According to HSE06, an iron substitutional on gallium in luzonite Ga₀.₇₅Al₀.₂₅As (atomically ordered alloy) has a minimum Fe–As interatomic distance in charge state 0 of 2.45 Å, an off-center displacement of Fe (charge state 0) of 0.00 Å, a minimum Fe–As interatomic distance in charge state -1 of 2.46 Å and an off-center displacement of Fe (charge state -1) of 0.00 Å.